First-principles data

hexagonal Co7Ti in P-6m2, #187 | r2SCAN (remark: doubtful) | magnetic moment per atom 1.21 μ_B/atom
CrIr3 in Pm-3m | PBEsol | magnetic moment per atom 0.28 μ_B/atom
cubic Ba2CoMoO6 in Fm-3m, #225 | optB88-vdW+SOC | magnetic moment per atom 0.13 μ_B/atom
CrMn2I6 in C2/m, +0.5% biaxial strain in the (001) plane | r2SCAN+rVV10 | magnetic moment per atom 1.56 μ_B/atom
tetragonal CrMoN2 in P4/mmm, #123, under 9 GPa pressure | PBEsol | magnetic moment per atom 0.45 μ_B/atom
MnCr6Ga6 in Immm | PBEsol | magnetic moment per atom 0.32 μ_B/atom
triclinic CrNbPt14 in P-1, #2 | HSE06 | magnetic moment per atom 0.15 μ_B/atom
cubic FeZn12 in Im-3, #204 | HSE12s | magnetic moment per atom 0.23 μ_B/atom
hexagonal GeMnNi in P6_3/mmc, #194 | PBEsol | magnetic moment per atom 0.87 μ_B/atom
tetragonal Co5CuPt in I4mm, #107 | AM05 | magnetic moment per atom 1.20 μ_B/atom
orthorhombic Fe3Ir2Ni6Pd in Pmm2, #25 | HSE06 | magnetic moment per atom 1.43 μ_B/atom
orthorhombic Ca2O4V in Pbam, #55, ferromagnetically ordered | LDA+U | magnetic moment per atom 0.14 μ_B/atom
rhombohedral BiFe2LaO6 in R-3, #148 | LDA (remark: not the ground state) | magnetic moment per atom 1.00 μ_B/atom
Co6Al in R-3, at 3 GPa | r2SCAN | magnetic moment per atom 1.55 μ_B/atom
HoAs2O4I in P4/mmm | HSE06 | magnetic moment per atom 0.50 μ_B/atom
monoclinic Co2Cu2Ru3 in C2/m, #12 | PBEsol+SOC | magnetic moment per atom 0.38 μ_B/atom
tetragonal MnN in I4/mmm, #139, +2% (001) biaxial strain | TM | magnetic moment per atom 0.00 μ_B/atom
tetragonal Mn3Pt in P-4m2, #115, +4.5% equibiaxial strain in (100), other strain components zero | PBEsol | magnetic moment per atom 0.00 μ_B/atom
tetragonal CoFe2Mn in I4/mmm, #139 | HSE06 (remark: doubtful: it relaxed to a cell whose proportions differ from the given one's by over 8%) | magnetic moment per atom 2.97 μ_B/atom
tetragonal O2Pr2Zr in I4/mmm, #139 | MS1 (remark: doubtful: the cells may be in different spin or electronic states, so their differences needn't come from the stated change) | magnetic moment per atom 0.23 μ_B/atom
cubic Cs2F6Ir in Fm-3m, #225, +1% (111) biaxial strain | r2SCAN | magnetic moment per atom 0.11 μ_B/atom
GdAgOSe in P4/nmm | PBEsol+U | magnetic moment per atom 1.75 μ_B/atom
hexagonal Mn3N in P6_322, #182, -1.6% (10-10) biaxial strain | HSE06 | magnetic moment per atom 2.49 μ_B/atom
tetragonal FeGa5U in P4/mmm, #123, +3% axial strain in the [110] direction | PBEsol (remark: doubtful) | magnetic moment per atom 0.16 μ_B/atom